orthorhombic AlGaN2(100) [wurtzite (11-20)]/orthorhombic MgTi2O5(110) interface by r2SCAN+rVV10 → work of separation 2.20 J/m², shortest distance across 1.81 Å, interface dipole 0.77 eV